Simulation summary

According to HSE06 hybrid DFT, a magnesium interstitial in GeAsSe (space group Pnna) (remark: this charge state isn't settled) has a distance from the Mg atom to its nearest neighbour, Se (charge +2) of 2.57 Å, a distance from the Mg atom to its nearest neighbour, Se (charge 0) of 2.57 Å and a distance from the Mg atom to its nearest neighbour, Se (charge -2) of 2.58 Å.